DFT results

intermetallic WRu₃ (Pmmn)
functional: r2SCAN
11 component of the elastic stiffness tensor in Voigt notation: 621 GPa
12 component of the elastic stiffness tensor in Voigt notation: 211 GPa
13 component of the elastic stiffness tensor in Voigt notation: 211 GPa
22 component of the elastic stiffness tensor in Voigt notation: 554 GPa
23 component of the elastic stiffness tensor in Voigt notation: 213 GPa
33 component of the elastic stiffness tensor in Voigt notation: 558 GPa

NaAg₂F₄ (sodium silver fluoride) (I4₁/amd)
functional: r2SCAN
E_form: -1.7 eV atom⁻¹

Cu₂ZrSe₂S (C2/m)
functional: r2SCAN + spin-orbit coupling
spin-orbit-induced spin splitting in the valence band: 0.00 meV
k-linear spin-splitting coefficient of the valence band: 0.00 eV Å
conduction-band spin splitting: 0.00 meV
spin-splitting coefficient α_CB: 0.00 eV Å

intermetallic Ta₂Tc (I4/mmm)
functional: r2SCAN
ε_2^inter(0.5 eV): 45
ε_2^inter(0.75 eV): 29
ε_2^inter(1 eV): 19
ε_2^inter(1.25 eV): 16
ε_2^inter(1.5 eV): 17
ε_2^inter(2 eV): 31

Zn₂SiO₅ (Imm2)
functional: r2SCAN
E_form: -1.9 eV atom⁻¹

KCaCrO₄ (potassium calcium chromium oxide) (P2₁/m)
functional: r2SCAN+U
onset of opposite-spin states below the top of the valence band: 2.30 eV
conduction band edge splitting ΔE_c between spin channels: 0.81 eV

LaYAg₂As₄ (lanthanum yttrium silver arsenide) (P4mm)
functional: r2SCAN
ε_2^inter(0.5 eV): 24
ε_2^inter(0.75 eV): 12
ε_2^inter(1 eV): 11
ε_2^inter(1.25 eV): 9.1
ε_2^inter(1.5 eV): 8.0
ε_2^inter(2 eV): 12

intermetallic AgGa (P-6m2)
functional: r2SCAN
calculated band-gap energy: 0.0 eV

intermetallic Zr₄Ta₃ (I4/mmm)
functional: r2SCAN
ε_2^inter(0.5 eV): 115
ε_2^inter(0.75 eV): 66
ε_2^inter(1 eV): 41
ε_2^inter(1.25 eV): 30
ε_2^inter(1.5 eV): 20
ε_2^inter(2 eV): 12

NaPbInCl4 (P21/m)
functional: r2SCAN+rVV10
principal component of the electric field gradient at the indium site: 7.00 ×10²¹ V/m²
EFG asymmetry parameter η at the In site: 0.60
In quadrupolar coupling magnitude: 131 MHz
highest In NQR frequency: 21.1 MHz

Ac₂NiOsO₈ (actinium nickel osmium oxide) (P-1)
functional: r2SCAN+U
m_e* (DOS): 4.1 m_e
effective density of states at the conduction band edge at room temperature: 2.1e+20 per cm³
energy distance to the next-lowest conduction band with the same spin orientation: 0.01 eV
m_h*: 1.9 m_e
hole density-of-states effective mass: 2.1 m_e
VB effective density of states at room temperature: 7.7e+19 per cm³

CaCr₂O₂(PO₄)₂ (Fddd)
functional: r2SCAN+U
magnetization: 0.29 T
spin polarisation at the Fermi level: 100 %

CdBO2(OH) (P21/c)
functional: r2SCAN
principal component of the electric field gradient at the boron site: 2.68 ×10²¹ V/m²
EFG asymmetry parameter η at the B site: 0.26
B quadrupolar coupling magnitude: 2.63 MHz
highest B NQR frequency: 1.33 MHz

Cs₄ThMo₄O₁₆ (cesium thorium molybdenum oxide) (P2/c)
functional: r2SCAN
electron effective mass along b: 4.8 m_e
electron effective mass along [001]: 15 m_e

Sc₂Zn₁₆Ge (scandium zinc germanide) (R3m)
functional: r2SCAN
3d orbital population per Sc atom (occupied states): 2.3
normalized first moment of the occupied Sc 3d projected density of states about E_F: -1.86 eV
3d orbital population per Zn atom (occupied states): 10
normalized first moment of the occupied Zn 3d projected density of states about E_F: -8.05 eV
4s orbital population per Ge atom (occupied states): 1.8
normalized first moment of the occupied Ge 4s projected density of states about E_F: -8.86 eV

La₃As₂Se (Immm)
functional: r2SCAN+rVV10
hyperbolic spectral bandwidth Δ(ħω): 0.00 eV
mean interband ε″ (800–2500 nm): 0.19

Rh₃Cu₂Sb (rhodium copper antimonide) (P-3m1)
functional: r2SCAN
absorption cross section per unit volume of a small sphere in water from 400 to 700 nm: 15 μm²/μm³
absorption cross section per unit volume of a small sphere in water from 700 to 1350 nm: 5.1 μm²/μm³

intermetallic Ba₄Au₃ (C2/m)
functional: r2SCAN
T_lum (film thickness 10 nm): 60 %
hyperbolic spectral bandwidth Δ(ħω): 0.00 eV
mean interband ε″ (800–2500 nm): 27

ZnSe (R3m)
functional: r2SCAN
E_above_hull: 0.0 meV per atom
cohesive energy: 2.85 eV atom⁻¹
crystal density: 5.27 g/cc
measured: ZnSe (F-43m): cohesive energy 125 kcal/mol, or 2.71 eV per atom; ZnSe (cubic, F-43m): density 5.26 g/cm³

Ba3GaAs3 (Pnma)
functional: r2SCAN+rVV10
avg. Bader charge (Ba): 1.32 e
avg. Bader charge (Ga): 0.50 e
avg. Bader charge (As): -1.49 e

intermetallic CaLa₅ (P4/mmm)
functional: r2SCAN
atomic volume: 39 Å3/atom

Ba₃Ag₂S₄ (barium silver sulfide) (C2/m)
functional: r2SCAN+rVV10
pressure coefficient of the band gap dE_g/dP: 54.7 meV/GPa
calculated ∂E_g/∂(ln V): -2.79 eV
calculated change in the smallest direct energy gap per unit volumetric strain: -2.73 eV
bulk modulus of elasticity: 50.9 GPa

intermetallic Sc₄PdPtCu₂ (R-3m)
functional: r2SCAN
intensity reflection coefficient at 450 nm: 23 %
intensity reflection coefficient at 550 nm: 37 %
intensity reflection coefficient at 633 nm: 53 %
intensity reflection coefficient at 650 nm: 56 %

Co₃Ta₂Se₈ (cobalt tantalum selenide) (Pbam)
functional: r2SCAN
d_NN(Co–Se): 2.33 angstrom
d_NN(Ta–Se): 2.54 angstrom

SrCa₂SnH₂ (strontium calcium tin hydride) (Cmcm)
functional: r2SCAN
electron effective mass along [001]: 0.15 m_e
electron effective mass along [100]: 0.61 m_e
electron effective mass along b: 0.72 m_e

Y₇Ru₂Se₂ (yttrium ruthenium selenide) (Imm2)
functional: r2SCAN
magnetic moment: 0.1 μB/atom

KCuZrTeS2 (Cmcm)
functional: r2SCAN+rVV10
principal component of the electric field gradient at the potassium site: -0.83 ×10²¹ V/m²
EFG asymmetry parameter η at the K site: 0.26
K quadrupolar coupling magnitude: 1.21 MHz
highest K NQR frequency: 0.612 MHz
principal component of the electric field gradient at the copper site: 1.70 ×10²¹ V/m²
EFG asymmetry parameter η at the Cu site: 0.00

intermetallic Ba₂SrCaPd (P4/mmm)
functional: r2SCAN
real part of the dielectric constant at a wavelength of 633 nm: -6.4
ε″(633 nm): 8.2

Zn₂P₂O₇ (P-1)
functional: r2SCAN
average Bader volume of Zn: 9.6 Å^3
average Bader volume of P: 2.7 Å^3
average Bader volume of O: 13.9 Å^3

C₁₈H₃₈N₄O₈ (P-1)
functional: r2SCAN+rVV10
splitting of the top two valence bands: 0.00 eV

GdFeGeO₅ (Pbam), 155Gd Mössbauer spectrum
functional: r2SCAN
δ(Gd) relative to the SmPd₃ source: 0.58 mm/s
Gd Mössbauer quadrupole coupling constant e²qQ: 5.38 mm/s
principal component of the electric field gradient at the gadolinium site: 12.2 ×10²¹ V/m²
EFG asymmetry parameter η at the Gd site: 0.79

intermetallic CaAuInAl (Amm2)
functional: r2SCAN
unscreened Drude plasma energy: 4.46 eV
lowest bare plasma energy over all polarisations: 3.89 eV
lowest volume plasmon energy E_p: 12.29 eV
−Re(ε)/Im(ε) at a wavelength of 633 nm: 0.04
solar absorptivity of the opaque material: 41 %
T_lum (film thickness 10 nm): 20 %